Simulation summary

At the DFT-HSE06 level, ScTiRu6B (F-43m) (remark: doubtful: it includes the strain energy of another functional's geometry) shows a Sc2Ru6B–Ti2Ru6B mixing energy (Fm-3m endmembers as reference) of 13.50 meV per atom.